Calculated properties

Formula, Space group, System, Functional, E_vac − E_VBM [eV]
SrSnS3, No. 148, "(11-20) surface plane, slab thickness = 10.2 Å", HSE06 hybrid DFT, 6.46
CaWO4, No. 13, "(010) surface plane, slab thickness = 11.5 Å", revTPSS, 7.10
ordered Hg0.5Zn0.5Se, No. 8, "(010) surface plane, slab thickness = 10.3 Å", HISS, 6.30
FrLuSe2, No. 166, "(11-20) surface plane, slab thickness = 4.1 Å", HSE12s, 5.41
Al2GeO5, No. 63, "(001) surface plane, slab thickness = 9.4 Å", DFT (PBEsol), 8.18
CuHg2InSe4, Cm, "(010) surface, 6.3 Å film", HSE06 hybrid DFT, 5.63
Pb2CdSTe2, P-3m1, "(11-20) surface, 6.5 Å film", HSE06 hybrid DFT, 4.89
GeI2, No. 166, "free-standing 2D crystal, 3L", HISS, 6.48